crystal & case & theory & result \\
\hline
intermediate complex in the ligand exchange TaF5 + BCl3 → TaClF4 + BCl2F in the gas phase & on the singlet surface, new bonds made with the old ones still present & ωB97X-D3(BJ) & entropy at 298 K and 1 bar relative to the separated reactants -157.8 J/(mol K); total Hirshfeld charge on the first reactant's atoms 0.06 e \\
reactant complex of the gas-phase ligand exchange WH2Cp2 + AlCl3 → WHCp2Cl + AlHCl2 & multiplicity = 1 & ωB97X-D3(BJ) & entropy at 298 K and 1 bar relative to the separated reactants -183.3 J/(mol K); W-Al distance (additional bond between the two reactants) 2.71 Å; W-Al Mayer bond order (additional bond between the two reactants) 0.51; total Hirshfeld charge on the first reactant's atoms 0.53 e \\
the product complex of the gas-phase ligand exchange TiCl4 + AlH(CH3)2 → TiHCl3 + Al(CH3)2Cl & singlet & ωB97X-D3(BJ) & entropy at 298 K and 1 bar relative to the separated reactants -157.7 J/(mol K); Cl-Al distance (additional bond between the two reactants) 2.30 Å; Cl-Al Mayer bond order (additional bond between the two reactants) 0.57; total Hirshfeld charge on the first reactant's atoms -0.01 e \\
reactant complex of the gas-phase ligand exchange Ti(N(CH3)2)4 + AlCl3 → Ti(N(CH3)2)3Cl + Al(N(CH3)2)Cl2 & multiplicity = 1 & ωB97X-D3(BJ) & entropy at 298 K and 1 bar relative to the separated reactants -210.6 J/(mol K); total Hirshfeld charge on the first reactant's atoms 0.34 e \\
prereaction complex for the ligand exchange Si(OCH3)4(g) + AlH3(g) → SiH(OCH3)3(g) + AlH2(CH3O)(g) & multiplicity = 1 & ωB97X-D3(BJ) & entropy at 298 K and 1 bar relative to the separated reactants -142.4 J/(mol K); total Hirshfeld charge on the first reactant's atoms 0.30 e \\
reactant complex of the gas-phase oxidative addition Ir(acac)(CO) + HCl → IrH(acac)Cl(CO) & singlet; acac: acetylacetonate & ωB97X-D3(BJ) & entropy at 298 K and 1 bar relative to the separated reactants -140.9 J/(mol K); total Hirshfeld charge on the first reactant's atoms -0.24 e \\
reactant complex (RC) for the abstraction Ga(C2H5)3(g) + H(g) → Ga(CH3CH)(C2H5)2(g) + H2(g) & calculated as a doublet & ωB97X-D3(BJ) & entropy at 298 K and 1 bar relative to the separated reactants -82.0 J/(mol K); Ga-H distance (additional bond between the two reactants) 1.59 Å; Ga-H Mayer bond order (additional bond between the two reactants) 0.96; total Hirshfeld charge on the first reactant's atoms 0.15 e; net spin population on the first reactant's atoms 0.99 \\
the reactant complex of the gas-phase protolysis Ir(CH2CHCH2)(CO)3 + HCOOH → Ir(HCOO)(CO)3 + CH3CHCH2 & singlet & ωB97X-D3(BJ) & entropy at 298 K and 1 bar relative to the separated reactants -151.5 J/(mol K); total Hirshfeld charge on the first reactant's atoms 0.07 e \\